First-principles data

r²SCAN+rVV10, against HSE06's band edges gives P replacing Te in AgMg2GaTe4 (space group I-42m) a defect acceptor level above the valence band edge of 0.57 eV and a deepest defect level measured from the nearest band edge of 0.57 eV.
r²SCAN, against HSE06's band edges predicts that Cr replacing Ge in Be2SnGeP4 (space group I-4) has a defect acceptor level above the valence band edge of 0.99 eV and a deepest defect level measured from the nearest band edge of 0.64 eV.
r²SCAN, against HSE06's band edges gives Co on Al's site in Al8SbAs7 (space group F-43m) a defect acceptor level above the valence band edge of 0.70 eV and a deepest defect level measured from the nearest band edge of 0.70 eV.
r²SCAN+rVV10, against HSE06's band edges predicts that Co replacing Ga in Ga2Te3 (space group Cc) has a defect acceptor level above the valence band edge of 0.03 eV and a deepest defect level measured from the nearest band edge of 0.10 eV.
r²SCAN, against HSE06's band edges gives Pd on Hf's site in monoclinic HfO2 (space group P21/c) a defect acceptor level above the valence band edge of 2.39 eV and a deepest defect level measured from the nearest band edge of 2.55 eV.
r²SCAN, against HSE06's band edges predicts that Ni on Ge's site in diamond-cubic Ge (space group Fd-3m) has a defect acceptor level above the valence band edge of 0.26 eV and a deepest defect level measured from the nearest band edge of 0.26 eV.
r²SCAN+rVV10, against HSE06's band edges predicts that K on Pb's site in PbPtBr6 (space group C2/c) has a defect acceptor level above the valence band edge of 0.75 eV and a deepest defect level measured from the nearest band edge of 0.75 eV.
a hydrogen-like model (on r²SCAN's band mass) gives Mg on In's site in wurtzite InP (space group P63mc) (remark: a hydrogen-like estimate) a defect acceptor level above the valence band edge of 0.06 eV and a deepest defect level measured from the nearest band edge of 0.06 eV.
r²SCAN, against HSE06's band edges gives Zn replacing Ga in GaN a defect acceptor level above the valence band edge of 0.57 eV and a deepest defect level measured from the nearest band edge of 0.57 eV.
a hydrogen-like model (on r²SCAN's band mass) gives In replacing Si in Zn2Si2SbAs3 (space group C2) (remark: a hydrogen-like estimate) a defect acceptor level above the valence band edge of 0.02 eV and a deepest defect level measured from the nearest band edge of 0.02 eV.
r²SCAN+rVV10, against HSE06's band edges predicts that Mn on As's site in GeAs4Se7 (space group P-3m1) has a defect acceptor level above the valence band edge of 0.33 eV and a deepest defect level measured from the nearest band edge of 0.33 eV.
r²SCAN, against HSE06's band edges predicts that O at an interstitial site in Ga8SbAs7 (space group F-43m) has a defect acceptor level above the valence band edge of 0.80 eV and a deepest defect level measured from the nearest band edge of 0.11 eV.